Simulation summary

r2SCAN gives a single Cl-for-O substitution in a low-density model of amorphous InGaZnO4 at 5.24 g/cm³ (at an O site originally bonded to Ga at 1.82 Å, Zn at 1.90 Å, In at 2.11 Å) (remark: a learned potential made the glass; not checked against measurements; one site in one model) a Fermi level, counted upwards from the conduction band minimum, at which the ion takes two electrons and parts into a neutral O vacancy and a distant ion (charge +1) of 0.11 eV. r2SCAN+rVV10//rev-vdW-DF2 gives cyclo[C(CH)CHCHCHCH] adsorbed on Rh(100) (remark: the same calculation in rev-vdW-DF2 missed its lab check) a formation energy w.r.t. CH4(g) + H2(g) of 5.13 eV. RPBE on rescaled r2SCAN geometries gives a free-standing 0.67 nm thick (100) film of NbP (I41md) (4 atomic layers, with 2.6 N atoms/nm² adsorbed in an ordered layer on the top face) (remark: this method missed its lab check on elements' work functions) a (Φ_top + Φ_bottom)/2 of 4.69 eV. DD-r2SCAN + one-dimensional multiphonon theory with HSE06 coupling gives a pair made of interstitial Li and Zr at the Si position in α-quartz silica (net spin 0 μB at charge +1 and 1 μB at charge 0) (remark: from an extrapolated curve; depends on where the coupling is taken; such values missed their lab check badly, and real capture can be far faster) an electron-capture cross section of the +1 charge state at 300 K, direct multiphonon process of 1.7e-16 cm². HSE06 predicts that Lu on Hf's site in monoclinic HfO2 (P21/c) (charge 0, spin 1/2, about C1 symmetry, nucleus: Hf with 7 O at 2.04 to 2.22 Å, 2.21 Å from the atom with the most spin) (remark: a lower, rearranged state exists; the isotropic part lacks core polarization) has a ¹⁷⁷Hf Fermi contact hyperfine interaction of -14.7 MHz and a ¹⁷⁷Hf dipolar HFC A_dip (A∥ = A_iso + 2A_dip) of -0.68 MHz. RPBE at r2SCAN's lattice predicts that a pair made of a missing P atom and Be at the In position in cubic indium phosphide (F-43m, #216) (charge 0, Cs symmetry, local vibrational mode: the 2nd highest of 9) has a harmonic mode frequency ω (64-site supercell, Brillouin zone sampled at one point) of 582 cm-1. harmonic transition-state theory on optB88-vdW//rev-vdW-DF2 gives the reaction RhCl(CO)2* → RhCl(CO)* + CO* on Si-terminated MnP-type RhSi(011) (axes b < a < c) precovered with 7.6 CH3 per nm² (1.58 nm² cell) (remark: the same calculation in rev-vdW-DF2 missed its lab check on clean surfaces' barriers; the surface itself rearranges; the layer rearranges into a higher form than its reference, and a lower one may exist; the search may have missed a lower arrangement of the layer; the barrier may be far too high, as the top wasn't joined to the reactant; no saddle, as the path falls straight to the products; may be too fast, as any rise to the separated fragments isn't counted) a log10(k_f/s⁻¹) at 200 °C of 9.0, a log10(k_f/s⁻¹) at 300 °C of 9.8 and a log10(k_f/s⁻¹) at 400 °C of 10.3. PBEsol + Landauer transport gives Ru at the Σ17 (410)[001] symmetric-tilt GB of fcc Cu (substituting for Cu, 1.26 solute atoms per nm²) (remark: the same calculation in r2SCAN missed its lab check on pure metals' clean boundaries; what a magnetic solute adds depends strongly on the functional; the functionals differ on the solute's moment; may not be converged; its magnetic state is unsure) an excess specific resistance relative to the clean boundary of 0.174 fΩ m², an areal resistance of 0.302 fΩ m², a R̄ of 25.6 % and a Landauer G/A of 0.8475 ×10¹⁵ S/m².